Calculated properties

La4Sb2N2S [C2/m]; r2SCAN+rVV10; states at Fermi level with spin-orbit coupling 0.11 per eV per atom
BBO [Imma]; DFT-r2SCAN; calculated least direct gap 5.70 eV
Zn7Ga2 [P-31m]; DFT-r2SCAN; elastic constant (C11) 86.1 GPa; elastic constant (C12) 68.4 GPa; elastic constant (C13) 81.3 GPa; elastic constant (C33) 105 GPa; elastic constant (C44) 40.5 GPa; elastic constant (C15) -17.6 GPa
NaInTe [Cmcm]; r2SCAN+rVV10; electron density of states mass 0.45 m_e; effective density of conduction states at 300 K 7.5e+18 per cm³; distance to the next conduction band 0.55 eV; hole mass 0.098 m_e; hole density of states mass 0.38 m_e; effective density of valence states at 300 K 5.9e+18 per cm³
Rb3BiCl6 [P21/c]; r2SCAN+rVV10; electron density of states mass 2.4 m_e; effective density of conduction states at 300 K 9.5e+19 per cm³; distance to the next conduction band 0.00 eV; hole mass 5.8 m_e; hole density of states mass 6.4 m_e; effective density of valence states at 300 K 4e+20 per cm³
Rb2VSeS2 [C2/m]; r2SCAN+rVV10; electrons per atom (filled shells, Rb 4p) 6.0; band centre from the valence band top (filled shells, Rb 4p) -11.12 eV; electrons per atom (filled shells, V 3d) 3.8; band centre from the valence band top (filled shells, V 3d) -2.55 eV; electrons per atom (filled shells, Se 4p) 4.9; band centre from the valence band top (filled shells, Se 4p) -2.13 eV
Nb2WS6 [C2/m]; r2SCAN+rVV10; interband ε2 (3 eV) 3.5; interband ε2 (5 eV) 10
ordered Zr3In0.75Ga0.25 [P4/mmm]; DFT-r2SCAN; width of hyperbolic range 0.00 eV; mean interband ε2 from 800 to 2500 nm 50